GGA-PBEsol run on Cd1 O3 Zn2 (P63mc, No. 186), +1.6% [0001] uniaxial strain finished: E(ε) − E(0) = 1.397 meV/atom, longitudinal stress in uniaxial tension (+) or compression (−) = 2.227 GPa